With r2SCAN+rVV10, we obtain for SiB:H glass (19 at.% Si, 76 at.% B and 5 at.% H, ρ = 1.987 g/cm³) (remark: a learned potential made the glass) an elastic modulus (E) of 158.324 GPa, a mean coordination of 5.458, a mean bond distance of 1.888 Å, an energy of formation from the elements of 0.282 eV per atom and a P of -4.783 GPa.
With r2SCAN+rVV10, we obtain for Si:H glass (50 at.% Si and 50 at.% H, ρ = 1.932 g/cm³) (remark: a learned potential made the glass) an elastic modulus (E) of 60.492 GPa, a mean coordination of 3.989, a mean bond distance of 2.318 Å, an energy of formation from the elements of 0.180 eV per atom and a P of 4.828 GPa.
With r2SCAN+rVV10, we obtain for amorphous C53H47 at 1.715 g/cm³ (remark: a learned potential made the glass) an elastic modulus (E) of 91.200 GPa, a mean coordination of 3.456, a mean bond distance of 1.487 Å, an energy of formation from the elements of 0.095 eV per atom and a P of 5.763 GPa.
Calculations on BCN:H glass (60 at.% B, 17 at.% C, 15 at.% N and 8 at.% H, ρ = 2.468 g/cm³) with r2SCAN+rVV10 (remark: a learned potential made the glass) yield an elastic modulus (E) of 339.282 GPa, a mean coordination of 4.312, a mean bond distance of 1.645 Å, an energy of formation from the elements of -0.097 eV per atom and a P of 3.854 GPa.
Calculations on amorphous C85Si15 at 2.106 g/cm³ with r2SCAN+rVV10 (remark: a learned potential made the glass) yield an elastic modulus (E) of 183.631 GPa, a mean coordination of 3.208, a mean bond distance of 1.608 Å, an energy of formation from the elements of 0.574 eV per atom and a P of -3.664 GPa.
Calculations on SiCN:H glass (25 at.% Si, 40 at.% C, 19 at.% N and 16 at.% H, ρ = 2.214 g/cm³) with r2SCAN+rVV10 (remark: a learned potential made the glass) yield an elastic modulus (E) of 148.957 GPa, a mean coordination of 3.388, a mean bond distance of 1.714 Å, an energy of formation from the elements of -0.080 eV per atom and a P of -2.632 GPa.
Calculations on amorphous C55H39Si6 at 1.590 g/cm³ with r2SCAN+rVV10 (remark: a learned potential made the glass) yield an elastic modulus (E) of 60.971 GPa, a mean coordination of 3.318, a mean bond distance of 1.556 Å, an energy of formation from the elements of 0.146 eV per atom and a P of 1.289 GPa.
Calculations on SiC:H glass (80 at.% Si, 5 at.% C and 15 at.% H, ρ = 2.215 g/cm³) with r2SCAN+rVV10 (remark: a learned potential made the glass) yield an elastic modulus (E) of 99.744 GPa, a mean coordination of 3.984, a mean bond distance of 2.312 Å, an energy of formation from the elements of 0.234 eV per atom and a P of 1.334 GPa.
With r2SCAN+rVV10, we obtain for SiN:H glass (68 at.% Si, 9 at.% N and 23 at.% H, ρ = 2.137 g/cm³) (remark: a learned potential made the glass) an elastic modulus (E) of 90.808 GPa, a mean coordination of 3.872, a mean bond distance of 2.249 Å, an energy of formation from the elements of 0.045 eV per atom and a P of 0.168 GPa.
With r2SCAN+rVV10, we obtain for SiN0.111 glass (ρ = 2.528 g/cm³) (remark: a learned potential made the glass) an elastic modulus (E) of 126.759 GPa, a mean bond distance of 2.249 Å, an energy of formation from the elements of 0.093 eV per atom and a P of 3.356 GPa.
With r2SCAN+rVV10, we obtain for amorphous B39H33C28 at 1.824 g/cm³ (remark: a learned potential made the glass) an elastic modulus (E) of 150.533 GPa, a mean coordination of 4.497, a mean bond distance of 1.674 Å, an energy of formation from the elements of 0.143 eV per atom and a P of 2.065 GPa.
With r2SCAN+rVV10, we obtain for SiCN:H glass (56 at.% Si, 10 at.% C, 27 at.% N and 7 at.% H, ρ = 2.392 g/cm³) (remark: a learned potential made the glass) an elastic modulus (E) of 149.242 GPa, a mean bond distance of 1.972 Å, an energy of formation from the elements of -0.325 eV per atom and a P of -4.118 GPa.
Calculations on BCN:H glass (68 at.% B, 11 at.% C, 9 at.% N and 12 at.% H, ρ = 2.025 g/cm³) with r2SCAN+rVV10 (remark: a learned potential made the glass) yield an elastic modulus (E) of 219.405 GPa, a mean coordination of 4.786, a mean bond distance of 1.717 Å, an energy of formation from the elements of 0.024 eV per atom and a P of -3.780 GPa.
With r2SCAN+rVV10, we obtain for SiB3 glass (ρ = 2.494 g/cm³) (remark: a learned potential made the glass) an elastic modulus (E) of 258.118 GPa, a mean coordination of 5.493, a mean bond distance of 1.906 Å, an energy of formation from the elements of 0.254 eV per atom and a P of -0.774 GPa.
Calculations on SiNO glass (atomic ratio Si:N:O = 78:17:5, ρ = 2.291 g/cm³) with r2SCAN+rVV10 (remark: a learned potential made the glass) yield an elastic modulus (E) of 117.784 GPa, a mean bond distance of 2.176 Å, an energy of formation from the elements of -0.262 eV per atom and a P of -3.264 GPa.